Q: What does PET-MAD-S 1.6 (machine-learned potential) give for rhombohedral CaGa₂Sb₂ (R3̄m) (remark: without LO-TO splitting)?
A: The highest phonon wavenumber at q = 0 (without LO–TO splitting) is 255 cm⁻¹.

Q: What does PET-OMAD-S (machine-learned potential) give for the (001) surface plane of gamma-tin(II) fluoride (8.2 Å thick film)?
A: The surface energy per unit area is 0.11 J/m2.

Task: estimate the PBE result for cubic Ta₂ReRu (Fm3̄m).
Answer: a 6.372 Å, mass density 16.67 g/cm^3, average nearest-neighbor distance ⟨dNN⟩ 2.759 Å and minimum nearest-neighbour distance 2.759 Å

Q: What does MACE-MPA-0 (machine-learned potential) give for a neutral Zn vacancy (V_Zn) in trigonal ordered Mg₀.₅Cd₀.₂₅Zn₀.₂₅Te (P3m1) (32 atoms per supercell, pure elements as reference)?
A: The formation enthalpy is 1.73 eV.

Q: What does PBE give for orthorhombic PdNiZn₂ (Pmmm)?
A: The a is 2.829 Å, the length of lattice vector b is 3.324 Å, the lattice constant c is 5.650 Å, the mass density is 9.248 g/cm^3, the average nearest-neighbor distance ⟨dNN⟩ is 2.576 Å and the minimum nearest-neighbour distance is 2.552 Å.

Q: What does PBEsol give for the (0001) surface of SiSn (R-3m) (20.6 Å film, hydrogen-capped)?
A: The E_vac − E_CBM is 3.96 eV.

Task: estimate the HSE03 result for a Sb dopant on a S site (Sb_S) (next to 1 Mg and 3 Zn) in trigonal ordered Mg₀.₅Zn₀.₅S₀.₇₅Se₀.₂₅ (P3m1) (doped with 8.33% antimony, biaxially strained by +1.6% in the ordered crystal's own (0001) plane) (remark: doubtful).
Answer: cell spin magnetic moment 0.000 μ_B and maximum local spin moment 0.000 μ_B

Task: estimate the MACE-MPA-0 (machine-learned potential) result for tetragonal ordered Si₀.₂₅Ge₀.₇₅O₂ (P4̄m2) (remark: doubtful: the cell and its end members may not have kept one structure).
Answer: mixing energy relative to SiO₂ and GeO₂ in the Fd3̄m structure 3.892 meV/atom

Task: estimate the PBE+D3(BJ) result for a sheet of Sb4S3Te3 (Cm) (2 layers).
Answer: cleaving energy 0.41 J/m2

Q: What does SevenNet-0 (machine-learned potential) give for the (100) surface plane of monoclinic zinc metasilicate (ZnSiO₃) (C2/m) (5.9 Å thick film)?
A: The surface energy per unit area is 0.62 J/m2.

Q: What does HSE06 give for the (112̄0) surface plane of rhombohedral ordered Cd₀.₅Hg₀.₅Te (R3m) (7.1 Å thick film)?
A: The ionisation energy is 5.58 eV.

Q: What does optB88-vdW give for the (112̄0) surface plane of trigonal AuGaTe₂ (P3m1) (8.8 Å thick film)?
A: The ionisation energy is 5.14 eV.

Task: estimate the PBE+D3(BJ) result for neutral H at an interstitial site (Hᵢ) in trigonal ordered Hf₀.₅Ti₀.₅Se₂ (P3̄m1) (24-atom supercell) (remark: doubtful).
Answer: electronic density of states near the Fermi level (within about 0.4 eV) 0.281 states/eV per atom

Q: What does PET-OMat-S (machine-learned potential) give for the (100) surface plane of monoclinic NbMoAs₄ (C2/m) (12.6 Å thick film)?
A: The surface energy per unit area is 0.14 J/m2.

Q: What does PBE give for a neutral Ni vacancy in C16 Zr2Ni (I4/mcm) (24-atom cell, Ni-rich)?
A: The formation enthalpy is 1.93 eV.

Q: What does PBEsol give for TaGa2Al (I-4m2)?
A: The enthalpy of formation is -0.28 eV/atom.